Computed values

Q: What does PBEsol on HSE06 geometries give for a pair made of substitutional nitrogen on the carbon site and a silicon-site vacancy in 4H-silicon carbide (4H polytype, charge 0, spin 3/2, on the hexagonal site of C and the quasi-cubic site of Si, about Cs symmetry, nucleus: C with 3 Si at 1.84 Å, with the most spin, mean of 3 alike) (remark: a state with opposed spins is lower; not HSE06's ground state)?
A: The isotropic ¹³C hyperfine coupling constant is 27.9 MHz, the dipolar ¹³C hyperfine coupling constant T (A∥ = a_iso + 2T) is 18.4 MHz and the local spin population from Voronoi analysis is 0.663 electrons.